DFT results

HISS run on N_O near the a-HfO2/a-InGa3Zn2O8 interface, 2.3 Å into the amorphous InGa3Zn2O8 from interface 1 (remark: one site in one model; shallow levels aren't counted; includes a wider rearrangement of the stack; a more oxidized form may be more stable; its depth differs with its charge) finished: stable charge state at the VBM of amorphous InGa3Zn2O8 = 5 e, defect charge state with the Fermi level at the conduction band edge of amorphous InGa3Zn2O8 = -1 e
DFT-HSE06 run on N_O near the a-Al2O3/a-InGa3Zn2O8 interface, 5.2 Å into the amorphous Al2O3 from interface 1, at a site bonded to 4 Al (remark: one site in one model; shallow levels aren't counted; includes a wider rearrangement of the stack; a more oxidized form may be more stable) finished: stable charge state at the VBM of amorphous InGa3Zn2O8 = 5 e, defect charge state with the Fermi level at the conduction band edge of amorphous InGa3Zn2O8 = -1 e